DFT results

Calculations on an N vacancy near the interface of Si3N4 on the polar faces of Al0.25Ga0.75N (3.9 Å into the Al0.25Ga0.75N from interface 1, the metal face, (0001), of Al0.25Ga0.75N against Si3N4, at a site bonded to 4 Ga) with HISS (remark: one site in one model; the same calculation in HSE06 missed its lab check) yield a trap energy E_T − E_V for the +3/+1 transition, with respect to the Al0.25Ga0.75N valence band of 1.06 eV, a trap energy E_T − E_V for the +1/0 transition, with respect to the Al0.25Ga0.75N valence band of 3.55 eV and a trap energy E_T − E_V for the 0/-1 transition, with respect to the Al0.25Ga0.75N valence band of 3.84 eV.